ScSe<sub>3</sub> [#63]
functional: vdW-DF-cx
E<sub>f</sub>: -1.09 eV/atom

Ru2Ge3 [Pbcn]
functional: LDA
net spin moment: 0.00 Bohr magnetons per atom

ScAl<sub>7</sub>N<sub>8</sub> [#8], Va<sub>N</sub><sup>0</sup>
functional: r2SCAN
vacancy-induced change in total magnetic moment: 1 μB

Pd<sub>5</sub>B [#14], N<sub>i</sub>
functional: r2SCAN
binding energy E<sub>b</sub> of one inserted N atom: -2.10 eV
volume occupied by a single inserted N atom: 11.4 Å^3
total magnetic moment of the cell with one extra N atom relative to the pristine cell: 0.00 μB